Simulation summary

| formula | symmetry | case | functional | remark | result |
|---|---|---|---|---|---|
| β-Si3N4 | P63/m | vacancy of N, charge -2, spin 1/2, on the N site with 3 Si at a mean 1.74 Å, about Cs symmetry, nucleus: N with 3 Si at 1.70 to 1.83 Å, 1.83 Å from the atom with the most spin | HSE06 | - | isotropic ¹⁴N hyperfine coupling a 43.7 MHz; axial ¹⁴N hyperfine coupling b (A∥ = a + 2b) 2.30 MHz; quadrupole coupling eQVzz/h of ¹⁴N -2.41 MHz; field-gradient asymmetry η 0.38; net spin on the atom (in its Voronoi cell) 0.062 electrons; net s spin on the atom (in its PAW sphere) 0.014 electrons |
| wurtzite AlN | P63mc | interstitial O, charge -1, spin 1/2, about Cs symmetry, nucleus: N with 4 Al at 1.84 to 1.96 Å, 2.41 Å from the atom with the most spin | HSE06 | this charge is never the stable one | isotropic ¹⁴N hyperfine coupling a 24.3 MHz; axial ¹⁴N hyperfine coupling b (A∥ = a + 2b) 5.72 MHz; quadrupole coupling eQVzz/h of ¹⁴N 0.49 MHz; field-gradient asymmetry η 0.46; net spin on the atom (in its Voronoi cell) 0.108 electrons; net s spin on the atom (in its PAW sphere) 0.009 electrons |
| wurtzite GaN | P63mc | O on N's site next to a vacancy of Ga, charge +1, spin 3/2, about Cs symmetry, nucleus: N with 4 Ga at 1.94 to 1.96 Å, 2.98 Å from the atom with the most spin, mean of 2 alike | r2SCAN on HSE06 geometries | a state with opposed spins is lower; the ground state is unsure; in a test radical the isotropic part was over 25% off the all-electron value | isotropic ¹⁴N hyperfine coupling a 2.01 MHz; axial ¹⁴N hyperfine coupling b (A∥ = a + 2b) 0.96 MHz |
| sinoite (Si₂N₂O) | - | N–vacancy defect pair (N_O–v_O), charge +2, spin 1/2, about Cs symmetry, nucleus: N with 2 Si at 1.68 Å, part of the defect and with the most spin | PBEsol on HSE06 geometries | - | isotropic ¹⁴N hyperfine coupling a 18.4 MHz; axial ¹⁴N hyperfine coupling b (A∥ = a + 2b) 30.5 MHz; quadrupole coupling eQVzz/h of ¹⁴N 4.23 MHz; net spin on the atom (in its Voronoi cell) 0.669 electrons |
| c-BN | - | native N interstitial, charge 0, spin 1/2, about D2 symmetry, nucleus: N with 4 B at 1.53 to 1.58 Å, 2.24 Å from the atom with the most spin, mean of 4 alike | PBEsol on HSE06 geometries | - | isotropic ¹⁴N hyperfine coupling a 10.4 MHz; axial ¹⁴N hyperfine coupling b (A∥ = a + 2b) 2.30 MHz; quadrupole coupling eQVzz/h of ¹⁴N -0.57 MHz; net spin on the atom (in its Voronoi cell) 0.038 electrons |